Computed values

compound; symmetry; system; theory; remark; result
Ca₂MgPt₄Ge₃; C222; neutral Pt monovacancy (site 2 of 3), supercell of 30 atoms; r2SCAN; -; "mean radial shift ⟨Δr⟩ of the defect's first neighbours (negative if inward) -0.170 Å; maximum host-atom displacement 0.185 Å"
Ga₂AlP₃; Cm; neutral P monovacancy (site 3 of 6), supercell of 36 atoms; r2SCAN; -; "mean radial shift ⟨Δr⟩ of the defect's first neighbours (negative if inward) -0.150 Å; maximum host-atom displacement 0.363 Å"
Sn₃Si₁₃; Cm; neutral Si monovacancy (site 6 of 13), supercell of 48 atoms; PBEsol; -; "mean radial shift ⟨Δr⟩ of the defect's first neighbours (negative if inward) -0.431 Å; maximum host-atom displacement 0.479 Å"
Cs₂Cu₂SSe; Amm2; neutral S monovacancy, supercell of 36 atoms; HSE06; -; "mean radial shift ⟨Δr⟩ of the defect's first neighbours (negative if inward) -0.108 Å; maximum host-atom displacement 0.133 Å"
Cd₆SSe₂Te₃; C222; neutral Se monovacancy, supercell of 24 atoms; r2SCAN; -; "mean radial shift ⟨Δr⟩ of the defect's first neighbours (negative if inward) 0.030 Å; maximum host-atom displacement 0.788 Å"
CuInSiSe₄; I4̄; neutral Si monovacancy, supercell of 35 atoms; r2SCAN; -; "mean radial shift ⟨Δr⟩ of the defect's first neighbours (negative if inward) -0.486 Å; maximum host-atom displacement 0.805 Å"
SnSi₈C; P1; neutral Si monovacancy (site 8 of 8), supercell of 30 atoms; r2SCAN; doubtful: the result may have an error that comes from the set-up or the analysis; mean radial shift ⟨Δr⟩ of the defect's first neighbours (negative if inward) 0.344 Å
HfTaFe4; F-43m; neutral Ta vacancy, 24-atom cell; r2SCAN; -; "mean radial shift ⟨Δr⟩ of the defect's first neighbours (negative if inward) -0.019 Å; maximum host-atom displacement 0.229 Å"
La₂Mn₂CGe₂; C2/m; neutral Ge monovacancy, supercell of 28 atoms; r2SCAN; -; "mean radial shift ⟨Δr⟩ of the defect's first neighbours (negative if inward) -0.074 Å; maximum host-atom displacement 0.344 Å"
V₂Co₃NiSi₆; R3m; neutral Si monovacancy (site 3 of 6), supercell of 36 atoms; r2SCAN; -; "mean radial shift ⟨Δr⟩ of the defect's first neighbours (negative if inward) -0.104 Å; maximum host-atom displacement 0.218 Å"
Fe4Pt4Ni5; P-1; neutral Pt-on-Fe antisite, 26-atom cell; r2SCAN; -; "mean radial shift ⟨Δr⟩ of the defect's first neighbours (negative if inward) 0.031 Å; maximum host-atom displacement 0.143 Å"
Ga₃AlP₃As; Pmm2; neutral antisite Ga on the As sublattice (next to 4 Al), supercell of 32 atoms; r2SCAN; -; "mean radial shift ⟨Δr⟩ of the defect's first neighbours (negative if inward) 0.062 Å; maximum host-atom displacement 0.125 Å"